First-principles data

Crystal & Space group & Functional & Remark & m$_h$* (harmonic average over directions) [m_0] \\
\hline
BaYLiS3 & P21/m & AM05 & doubtful & 1.044 \\